{"compound": "bare W(110)", "system": "inhibitor layer of C6H6 (bound by C6H6 → C6H5* + ½ H2), 1.48 nm² cell", "method": "rev-vdW-DF2//r²SCAN+rVV10", "remark": "r2SCAN+rVV10 missed its lab check on layers' densities and losses", "reaction energy per added molecule (from 0 to 0.7 per nm²) [eV]": -1.78, "reaction energy per added molecule (from 0.7 to 1.3 per nm²) [eV]": -1.80, "reaction energy per added molecule (from 1.3 to 2 per nm²) [eV]": -1.84, "reaction energy per added molecule (from 2 to 2.7 per nm²) [eV]": -0.74, "reaction energy per added molecule (from 2.7 to 3.4 per nm²) [eV]": 0.49}
{"compound": "bare α-Al2O3(0001)", "system": "ordered monolayer of the alcohol C12H26O (R-OH → RO* + H*, R = dodecyl, H* on a surface anion)", "method": "BEEF-vdW on rev-vdW-DF2 geometries", "remark": "not checked against measurements; a small difference, which magnifies errors", "reaction energy per added molecule (on going from 2.56 to 3.41 per nm², negative if favourable) [eV]": -2.3, "reaction energy per added molecule (on going from 3.41 to 5.11 per nm², negative if favourable) [eV]": -1.8}